First-principles data

formula; symmetry; system; method; remark; result; lab value
O4TaY; I-4m2, no. 119; -; DFT-PBEsol; -; directional harmonic mean hole mass ⟨1/mh*⟩⁻¹ 2.918 m₀; -
Al2LiRh (1 1 0) surface; Fm-3m, no. 225; film thickness 12.7 Å; DFT-PBEsol; -; work function φ 4.32 eV; -
CdHg2SeTe2; P3m1; -; DFT (r2SCAN); -; "lattice parameter a 4.551 Å; lattice constant c 11.13 Å"; -
FeSe2 (0 0 1) surface; Pa-3, no. 205; film thickness 11.4 Å; DFT (r2SCAN); doubtful: it includes the strain energy of another functional's geometry; surface energy 0.95 J/m2; -
CrN3Sr3; P6_3/m, no. 176; Ni incorporated on the Cr sublattice, 1/4 substitution; SevenNet-0 (machine-learned potential); -; ΔE_sub 2.54 eV; -
C5NbTa2W3; P1, no. 1; -; PET-OMAD-S (machine-learned potential); -; heat of formation -0.32 eV/atom; -
Al4InN6Y; Cm, no. 8; -; DFT (r2SCAN); -; average electron effective mass 0.31 m₀; -
HfPtSi; Pnma, no. 62; Al incorporated on the Si sublattice, 1/8 substitution; RPBE; doubtful: it includes the strain energy of another functional's geometry; ΔE_sub 0.54 eV; -
AuPd (1 1 0) surface; P4/nmm, no. 129; film thickness 8.1 Å; EAM (force field); -; surface energy 1.30 J/m2; -
Ca3MgSe4; Pm-3m, no. 221; -; DFT (LDA); -; "directional harmonic mean hole mass ⟨1/mh*⟩⁻¹ 0.317 m₀; G_Hill 37.06 GPa; VRH Young's modulus 91.45 GPa; max. Γ phonon freq. (computed cell) 229.2 cm-1; excess enthalpy over a mechanical mixture of Fm-3m MgSe and Fm-3m CaSe 33.76 meV atom⁻¹; Poisson's ratio (Voigt–Reuss–Hill average) 0.234"; -
O2Si; C2, no. 5; -; PBE0@PBE; -; "calculated widest band gap in the vicinity of the Fermi level 8.300 eV; calculated E_LUMO − E_HOMO 8.300 eV"; O2Si (quartz, P3121): band gap 9.0 eV (approximate)
WMoS4; P-3m1; neutral S-on-Mo antisite, 48-atom cell, from the pure elements; PBE+D3(BJ); -; formation energy E_f 5.89 eV; -
Cd3Hg3Se2Te4; P1, no. 1; -; DFT (LDA); -; calculated E_LUMO − E_HOMO 0.000 eV; -
MoSSe; P-3m1, no. 164; isolated sheet, number of layers: 3; optB88-vdW; doubtful; ionisation energy 5.58 eV; -
ordered Hf0.5Ti0.5V2H4; I-4, no. 82; -; PET-MAD-S 1.6 (machine-learned potential); -; V/N 7.7 Å3/atom; -
beta-N2SZr2 (11-20) surface; -; film thickness 7.1 Å; DFT (r2SCAN); -; ionisation energy 5.86 eV; -
MnNiF4; Cmmm; neutral F vacancy (next to 1 Mn and 2 Ni), 24-atom cell; revPBE; -; "net spin magnetic moment per cell 13 μB; maximum local spin moment 4.585 μB"; -
PRu2 (0 1 0) surface; Pnma, no. 62; film thickness 7.7 Å; DFT-PBEsol; -; electronic density of states near the Fermi level (within about 0.2 eV) 1.099 states/eV per atom; -
fcc Ir; Fm-3m, no. 225; neutral H interstitial defect, 27-atom cell, chemical potentials of the pure elements; DFT (r2SCAN); doubtful: it includes the strain energy of another functional's geometry; formation energy E_f 1.04 eV; -
cubic RuTe2 (0 0 1) surface; -; film thickness 12.9 Å; PBE0@PBE; -; electron affinity 4.24 eV; -
Cd3ZnS2Se2; Cm; (010) surface, 10.3 Å film; DFT (LDA); -; ionisation energy 6.02 eV; -
ordered Ge0.5Si2.5N4; Pm, no. 6; neutral Si self-interstitial, supercell of 28 atoms; DFT-PBE; -; max. displacement of host atoms 2.626 Å; -
ordered CsK0.5Rb0.5S3 (0 1 0) surface; Cm, no. 8; film thickness 11.4 Å; vdW-DF-cx; doubtful: it includes the strain energy of another functional's geometry; surface energy 0.40 J/m2; -
ordered In0.6Ga0.4As (1 0 0) surface; I-4m2, no. 119; film thickness 6.4 Å; DFT-PBE; -; surface energy 0.51 J/m2; -
MnVO4; Cmmm; -; DFT (LDA); -; "lattice parameter a 6.245 Å; b-axis lattice constant 6.291 Å; lattice constant c 2.768 Å"; -
Al2MgO4; R3m, no. 160; N incorporated on the O sublattice (site 2 of 4), 1/16 substitution; PBE+D4; -; "net spin magnetic moment per cell 1 μB; maximum local spin moment 0.792 μB"; -
Mg2Zn3O5; Imm2; Ni substituting for Zn (site 2 of 2), 1 in 9; DFT-PBEsol; -; "lattice parameter a 3.221 Å; b-axis lattice constant 16.07 Å; lattice constant c 4.568 Å; mean dopant-site bond length (CN = 4) 1.966 Å; relative change in volume per atom -0.296 %"; -
Al2As2Cs2O7; C2, no. 5; Cl incorporated on the O sublattice (site 2 of 3), 1/14 substitution; BLYP; -; "calculated widest band gap in the vicinity of the Fermi level 3.458 eV; calculated E_LUMO − E_HOMO 0.000 eV"; -
zinc blende BeTe; -; -; PET-OMat-S (machine-learned potential); -; V/N 22.7 Å3/atom; -
cotunnite HfO2; Pnma; (001) surface, 6.5 Å film; SevenNet-0 (machine-learned potential); -; surface energy 0.76 J/m2; -
Ba3MgZn2B3O9F3; R3; -; DFT-PBE; -; "density 4.513 g/cm³; ⟨dNN⟩ 1.767 Å; lattice parameter a 8.899 Å; lattice constant c 12.88 Å; mean interatomic distance between zinc and its 5 nearest neighbouring atoms 2.065 Å; mean interatomic distance between magnesium and its 5 nearest neighbouring atoms 2.010 Å"; -
AgTi (1 1 0) surface; P4/nmm, no. 129; film thickness 6.0 Å; WC; -; work function φ 3.75 eV; -